Simulation summary

formula	symmetry	case	functional	remark	result
Nb2CuCS2	P3m1	neutral Cu-on-S antisite (6-fold site), 24-atom cell, from the pure elements	r2SCAN+SOC	-	E_form 3.1 eV
InAlP2	Pm	Cd substituting for In (site 3 of 3), 1 in 6	HSE06	doubtful: it includes the strain energy of another functional's geometry	substitution energy 1.5 eV
CuSnSbSe3	P21/m, monoclinic	(010) surface plane, 8.0 Å thick film	r²SCAN	-	CBM depth below vacuum 4.4 eV
scandium zinc silicide (Sc4Zn3Si)	R-3m, rhombohedral	neutral v_Zn center (next to 8 Sc and 6 Zn), 32-atom supercell, elemental reference states	r²SCAN	-	E_form 2.1 eV
In2AlGa3Te5Se	Cm, monoclinic	-	rev-vdW-DF2	-	atomic volume 32 Å3/atom
intermetallic NbNiSn	F-43m, cubic	-	MACE-MPA-0 (machine-learned potential)	without LO-TO splitting	ω_max(Γ) 230 cm-1
yttrium zinc germanide (YZnGe)	P63/mmc, hexagonal	-	HSE06	-	electronic density of states near the Fermi level (within about 0.4 eV) 0.173 states/eV per atom
tin germanide (SnGe2)	C2/m, monoclinic	(100) surface plane, H-capped slab of thickness 9.0 Å	WC	-	CBM depth below vacuum 4.0 eV
diiron carbide	Pbcm, orthorhombic	(010) surface plane, 4.9 Å thick film	HSE06	-	electronic density of states near the Fermi level (within about 0.2 eV) 0.213 states/eV per atom; electron spin polarization in an energy window around E_F -18.60 %; largest on-site spin moment 3.127 μB
BiSb5Se3Te6	P3m1, trigonal	neutral Se_i center, 45-atom supercell, elemental reference states	HSE06+D3(BJ)	doubtful: it includes the strain energy of another functional's geometry	E_form 0.6 eV
indium palladium bismuth antimonide (InPd4Bi2Sb)	Imm2, orthorhombic	-	PET-MAD-S 1.6 (machine-learned potential)	-	transverse wave speed c_T in a polycrystalline solid 1.319 km/s; θ_D from elastic constants 160.0 K
KPbF2Br	Cmcm, orthorhombic	(110) surface plane, 10.8 Å thick film	PBEsol	-	VBM depth below vacuum 5.3 eV